GaN, pair made of Al incorporated on the Ga sublattice and Mg incorporated on the Ga sublattice (Al<sub>Ga</sub>–Mg<sub>Ga</sub>), charge 0, spin 1/2, about C1 symmetry, nucleus: Ga with 4 N at 1.90 to 1.96 Å, 1.9 Å from the atom with the most spin
functional: DD-PBE0 on HSE06 geometries
remark: may not be the lowest state of this charge; not fully relaxed; the cell is far too small for this state
C<sub>Q</sub>(⁶⁹Ga): -12.5 MHz
integrated spin magnetization in the atom's Voronoi volume: -0.002 electrons

beta-Ga<sub>2</sub>O<sub>3</sub> in C2/m, monoclinic, pair made of Sn incorporated on the Ga sublattice and Zn incorporated on the Ga sublattice (Sn<sub>Ga</sub>–Zn<sub>Ga</sub>), charge +1, spin 1/2, on the Ga site with 4 O at a mean 1.84 Å and the Ga site with 6 O at a mean 2.00 Å, about Cs symmetry, nucleus: Ga with 4 O at 1.83 to 1.87 Å, 4.44 Å from the atom with the most spin, mean of 2 alike
functional: PBEsol on HSE06 geometries
C<sub>Q</sub>(⁶⁹Ga): -14.3 MHz
integrated spin magnetization in the atom's Voronoi volume: 0.000 electrons